cubic MgLu2S4 (Fd-3m) was studied in r2SCAN+rVV10, Reuss's bound at 300 K, where its r2SCAN Reuss-averaged bulk modulus at 300 K equals 70.8 GPa.